Computed values

| Compound | Symmetry | Theory | Bulk modulus [GPa] |
|---|---|---|---|
| L12 Pd3Mn | Pm-3m | r2SCAN | 162 |
| kotoite-type Co3B2O6 | - | r2SCAN | 156 |